Calculated properties

Q: What does r2SCAN-D4//ωB97X-D3(BJ) give for the gas-phase dissociative electron attachment e⁻ + CuCp(C2H4) → CuCp⁻ + C2H4 (remark: not checked against measurements; a structure keeps a stray imaginary mode)?
A: The thermodynamic energy threshold E$_{thr}$ at 0 K is 1.17 eV.